Crystal; Space group; Case; Method; Remark; Result; experimental value
scandium aluminate; Pmn21; in the unit cell of GaAlO3; DFT-HSE06; -; calculated smallest direct gap 5.069 eV; -
Ag2Bi2O2SSe; P4mm; -; HSE06+D3(BJ); -; mean electron mass 0.24 m_e; -
YFe2Ge2; I4/mmm; -; DFT-r2SCAN; doubtful: it relaxed to a cell whose proportions differ from the given one's by over 8%; "density of states within about 0.4 eV of the Fermi level 0.412 states/eV per atom; spin polarisation near the Fermi level -22.46 %; largest spin moment on one atom 2.789 μB"; -
Be2HgZnTe4; Pmm2; -; PET-OMAD-S (machine-learned potential); -; volume 26.3 Å³/atom; -
CsLiMgO2; C2/m; -; DFT-PBEsol; without LO-TO splitting; top optical phonon 577 cm-1; -
chromium monosulfide; P63/mmc; -; DFT-PBEsol; not the ground state; "density of states within about 0.2 eV of the Fermi level 0.745 states/eV per atom; mean Fermi velocity 3.136 10⁵ m/s; spin polarisation near the Fermi level -0.15 %; largest spin moment on one atom 2.202 μB"; CrS (monoclinic, C2/c): ordered moment 3.4 μB (for Cr, neutron diffraction)
V3Zn; Pm-3n; -; DFT-PBEsol; -; energy of formation 0.02 eV/atom; -
BaSrW2O8; I-4; -; DFT-PBEsol; -; "hole mass (harmonic mean over directions) 2.592 m_e; shear modulus (Hill average) 28.45 GPa; Young's modulus (Hill average) 74.69 GPa; highest zone-centre vibration of the computed cell 920.0 cm⁻¹; energy of mixing from BaWO4 and SrWO4 in the I41/a structure 8.730 meV/atom; Poisson's ratio (Hill average) 0.312"; -
SrIrZn2; R3m; -; DFT (LDA); -; energy of formation -0.27 eV/atom; -
AuAg; R-3m; -; PET-OMAD-S (machine-learned potential); without LO-TO splitting; top optical phonon 167 cm-1; -
Mn2FeGa; F-43m; -; PET-OMat-S (machine-learned potential); -; bulk modulus 175 GPa; -
CdSnGeZnSe4; Pm; -; DFT-r2SCAN; -; lowest optical phonon at the zone centre (negative if imaginary) 44.42 cm⁻¹; -